formula; space group; theory; remark; D(E) averaged from about 0.2 eV below to about 0.2 eV above EF [states/eV per atom]; spin polarization near the Fermi level [%]
Rb2UBr6; Fm-3m; LDA+U; doubtful; 0.916; 100